Simulation summary

Calculations on AlB2-type TaB2 [P6/mmm] with r²SCAN yield a min. optical phonon freq. at Γ (imag. as negative) of 405.5 1/cm.
With vdW-DF2, we obtain for CuYS$_2$ [P-4m2] a min. optical phonon freq. at Γ (imag. as negative) of 47.71 1/cm.
Calculations on AlBN$_2$ [P-4m2] (+3% (110) biaxial strain) with GGA-PBEsol yield a min. optical phonon freq. at Γ (imag. as negative) of 222.8 1/cm, an ε$_∞$ (isotropic average) of 4.911 and a n$_{avg}$ (long-wavelength limit, mean over directions) of 2.216.
Calculations on KInF$_3$ [R3] with PET-MAD-S 1.6+D3(BJ) (machine-learned potential) yield a min. optical phonon freq. at Γ (imag. as negative) of 64.93 1/cm.
Calculations on LiMgSeH [R-3m] with PET-OMat-S (machine-learned potential) yield a min. optical phonon freq. at Γ (imag. as negative) of -209.1 1/cm.
Calculations on lithium lanthanum selenide (LiLaSe2) [#166] with r²SCAN yield a min. optical phonon freq. at Γ (imag. as negative) of 115.1 1/cm.
Calculations on MgNi$_2$Si$_3$ [I4/mmm] with PET-OMat-S (machine-learned potential) yield a min. optical phonon freq. at Γ (imag. as negative) of 67.57 1/cm.
With GGA-PBEsol, we obtain for Ag$_3$SeO$_3$F$_3$ [R3] a min. optical phonon freq. at Γ (imag. as negative) of -106.9 1/cm.
Calculations on BaSeI [Immm] with GGA-PBEsol yield a min. optical phonon freq. at Γ (imag. as negative) of 37.00 1/cm.
With DFT-LDA, we obtain for FePtCu$_2$ [I-4m2] a min. optical phonon freq. at Γ (imag. as negative) of 151.6 1/cm.
With PET-OMat-S (machine-learned potential), we obtain for CaMgCoGa2 [P4/mmm] a min. optical phonon freq. at Γ (imag. as negative) of 50.57 1/cm.
With GGA-PBEsol, we obtain for willemite-type Zn$_2$GeO$_4$ (uniaxial ε_[0001] = -3%, ε$_⊥$ = 0) a min. optical phonon freq. at Γ (imag. as negative) of 58.13 1/cm.
Calculations on C6H6N2O2Te [P-1] with r2SCAN+D3(BJ) yield a min. optical phonon freq. at Γ (imag. as negative) of 34.03 1/cm.
Calculations on TiMoN2 [P63/mmc] with PET-OMat-S (machine-learned potential) yield a min. optical phonon freq. at Γ (imag. as negative) of 129.8 1/cm.
Calculations on GeBi$_2$Se$_4$ [R-3m] with PET-OMat-S (machine-learned potential) yield a min. optical phonon freq. at Γ (imag. as negative) of 23.74 1/cm.
Calculations on TaNb$_2$C [Cmmm] with r²SCAN yield a min. optical phonon freq. at Γ (imag. as negative) of 104.1 1/cm.
Calculations on SrMnSeO$_6$ [P312] with MACE-MPA-0+D3(BJ) (machine-learned potential) yield a min. optical phonon freq. at Γ (imag. as negative) of 122.3 1/cm.
With PET-OMat-S (machine-learned potential), we obtain for Ti$_6$CrWFe$_4$ [I4/mmm] a min. optical phonon freq. at Γ (imag. as negative) of 99.84 1/cm.
With GGA-PBEsol, we obtain for MgHg$_2$ZnTe$_4$ [I-4] a min. optical phonon freq. at Γ (imag. as negative) of 26.25 1/cm.
With Stillinger-Weber (force field), we obtain for ZnHgSSe [P3m1] (-4.5% (10-10) biaxial strain, out-of-plane dimension fixed) a min. optical phonon freq. at Γ (imag. as negative) of 67.73 1/cm.
With SevenNet-0 (machine-learned potential), we obtain for KCdGeO3F [P-6m2] a min. optical phonon freq. at Γ (imag. as negative) of -275.2 1/cm.
Calculations on Zr$_3$CuAs [Cmcm] with r²SCAN (remark: doubtful: it relaxed to a cell whose proportions differ from the given one's by over 8%) yield a min. optical phonon freq. at Γ (imag. as negative) of 58.13 1/cm.
Calculations on V$_3$Mn$_4$Ga [Pmmm] with rVV10 (remark: doubtful) yield a min. optical phonon freq. at Γ (imag. as negative) of 132.7 1/cm.
With SevenNet-l3i5 (machine-learned potential), we obtain for Mn$_5$Pt [Pmmm] a min. optical phonon freq. at Γ (imag. as negative) of 36.46 1/cm.
Calculations on Ti2TaIr [Ama2] with PET-MAD-S 1.6 (machine-learned potential) yield a min. optical phonon freq. at Γ (imag. as negative) of 102.6 1/cm.
Calculations on Pb$_3$SeTe$_2$ [P-3m1] with PET-OMat-S (machine-learned potential) yield a min. optical phonon freq. at Γ (imag. as negative) of 13.55 1/cm.
Calculations on SrLa$_2$SnO$_6$ [R3] with MACE-MPA-0 (machine-learned potential) yield a min. optical phonon freq. at Γ (imag. as negative) of 102.4 1/cm.
With rev-vdW-DF2, we obtain for CBr$_4$ phase II a min. optical phonon freq. at Γ (imag. as negative) of 13.58 1/cm.
Calculations on CsAuC2 [P42/mmc] with GGA-PBEsol yield a min. optical phonon freq. at Γ (imag. as negative) of 18.11 1/cm.
With HSE, we obtain for Hf5Ru3 [P4/mmm] a min. optical phonon freq. at Γ (imag. as negative) of 52.00 1/cm.
With MACE-MPA-0 (machine-learned potential), we obtain for SrCaTi$_4$O$_{10}$ [P1] a min. optical phonon freq. at Γ (imag. as negative) of 63.50 1/cm.
With SevenNet-0 (machine-learned potential), we obtain for LaMn3O4 [Pm-3n] a min. optical phonon freq. at Γ (imag. as negative) of -82.20 1/cm.